- CaPbO$_3$ (Pnma, #62): r²SCAN total magnetic moment per atom 0.00 μ_B/atom